DFT results

N vacancy near the Si3N4/polar-GaN interfaces, a-Si3N4/GaN(0001) Ga-face, interface 1, 1.2 Å into the a-Si3N4 / DFT-r2SCAN (remark: one site in one model; one charge is only metastable; the glass itself may hold the carrier; the same calculation in HSE06 missed its lab check) / transition level above valence band of GaN (+3/+2) 0.50 eV / transition level above valence band of GaN (+3/+1) 0.25 eV / transition level above valence band of GaN (+2/+1) -0.01 eV
V_N near the SiO2/GaN(1-100) interface, z = 0.5 Å into GaN, with z = 0 at interface 1, site surrounded by 3 Ga and 1 Si nearest neighbours / DFT-r2SCAN (remark: one site in one model; a metastable level in HSE06; includes a wider rearrangement of the stack; the same calculation in HSE06 missed its lab check) / transition level above valence band of GaN (+2/+1) 0.82 eV